Simulation summary

We ran GGA-PBEsol on orthorhombic InGeI3(110) surface in Cmcm (thickness t = 12.4 Å) and found that its surface energy is 0.18 J/m2.
When the (110) surface of LaScAl2 in P4/mmm (10.0 Å film) is calculated with r2SCAN+SOC, the work function is 2.92 eV.
We ran DFT-LDA on Sb substituting for P (next to 2 Al and 2 B) in AlB2P2As in C2 (1 in 12) (remark: doubtful: it includes the strain energy of another functional's geometry) and found that its substitution energy is 1.48 eV.
We ran r2SCAN+SOC on tetragonal HfAuIn(110) surface in I4/mmm (thickness t = 9.5 Å) (remark: doubtful: it includes the strain energy of another functional's geometry) and found that its surface energy is 1.19 J/m2.
We ran BEEF-vdW on neutral gold on the calcium site (AuCa) in orthorhombic CaYAu2Ga4 in Amm2 (32-atom supercell, referenced to the pure elements) (remark: doubtful: it includes the strain energy of another functional's geometry) and found that its formation energy is 1.97 eV.
We ran r²SCAN on a neutral antimony-site vacancy (VSb) (site 1 of 2) in monoclinic In7As5Sb2 in Cm (42-atom supercell) and found that its mean outward shift of the defect site's first shell of neighbours is -0.402 Å and its largest shift of a host atom is 0.646 Å.
We ran r²SCAN on a substitutional phosphorus impurity at the tin site (PSn) in stannite Cu2ZnSnSe4 (1 in every 4 substituted) and found that its lattice constant a is 5.671 Å, its lattice constant c is 11.32 Å, its mean distance from the doped site to its 4 nearest neighbours is 2.430 Å and its change in volume per atom is -1.589 %.
When tetragonal TaNb2CrN2(100) surface in P4/nmm (thickness t = 6.1 Å) is calculated with HSE (remark: doubtful: it includes the strain energy of another functional's geometry), the surface energy is 2.98 J/m2.
We ran r²SCAN on orthorhombic ordered TiGe0.5Si1.5(110) surface in Pmm2 (thickness t = 9.0 Å) and found that its work function is 3.94 eV.
When neutral aluminum on the copper site (AlCu) in tetragonal ordered Hf0.5Ti0.5CoCuAl in P-4m2 (32-atom supercell) is calculated with optPBE-vdW, the density of states within about 0.4 eV of the Fermi level is 0.672 states/eV per atom.
When a substitutional selenium impurity at the gallium site (SeGa) in hexagonal YGaO3 in P63cm (1 in every 6 substituted) is calculated with evGW@r2SCAN, the theoretical widest gap near the Fermi level is 2.567 eV and the theoretical gap between filled and empty levels is 2.567 eV.
We ran SevenNet-l3i5 (machine-learned potential) on tetragonal ordered Nb3Mo0.25W0.75 in I4/mmm and found that its transverse speed of sound in a polycrystal is 1.683 km/s and its elastic Debye temperature is 218.1 K.
We ran GGA-PBEsol on rhombohedral Nb3N2 in R-3c (remark: without LO-TO splitting) and found that its highest zone-center phonon frequency is 605 cm-1.
We ran r²SCAN on a substitutional tin impurity at the indium site (SnIn) (site 2 of 2) in tetragonal Sc12ZrIn3 in P4/mmm (1 in every 6 substituted) and found that its lattice constant a is 4.517 Å, its lattice constant c is 18.39 Å, its mean distance from the doped site to its 12 nearest neighbours is 3.215 Å and its change in volume per atom is -0.148 %.
When Cl substituting for O (next to 2 Bi) in BaBi4O6Br2 in I4/mmm (1 in 12) is calculated with r2SCAN+D3(BJ)-ATM (remark: doubtful), the density of states within about 0.4 eV of the Fermi level is 0.085 states/eV per atom.
When a neutral Sb vacancy in Al3As2Sb in P63mc (48-atom cell) is calculated with r²SCAN, the mean outward shift of the defect site's first shell of neighbours is -0.190 Å and the largest shift of a host atom is 0.458 Å.
When tetragonal Ir2PdSi2(100) surface in P4/mbm (thickness t = 10.5 Å) is calculated with mBEEF, the work function is 5.24 eV.
We ran HSE on the (100) surface of SrPtAuAl5 in Imm2 (8.2 Å film) (remark: doubtful) and found that its density of states within about 0.2 eV of the Fermi level is 0.435 states/eV per atom.
We ran MACE-MPA-0 (machine-learned potential) on tetragonal Li4IrO5 in I4/m and found that its volume is 9.2 Å³/atom.
We ran optB88-vdW on a substitutional hafnium impurity at the scandium site (HfSc) in rhombohedral MgLaSc2Pd4 in R-3m (1 in every 8 substituted) and found that its density of states within about 0.4 eV of the Fermi level is 0.653 states/eV per atom.
When RbLi2BiCl6 in R-3 is calculated with HSE, the theoretical smallest direct gap is 4.800 eV and the hole mass (harmonic mean over directions) is 3.762 m_e.
We ran DFT-LDA on the (110) surface of chalcopyrite CuGaSe2 in I-42d (4.0 Å film) (remark: doubtful: it includes the strain energy of another functional's geometry) and found that its surface energy is 0.57 J/m2.
When the (11-20) surface of In2Al2PAs3 in P3m1 (4.1 Å film) is calculated with GGA-PBEsol, the theoretical smallest direct gap is 1.925 eV.
When Ta substituting for Zr in Zr2MnIr2NiAl2 in P-4m2 (1 in 8) is calculated with r²SCAN, the density of states within about 0.4 eV of the Fermi level is 0.458 states/eV per atom.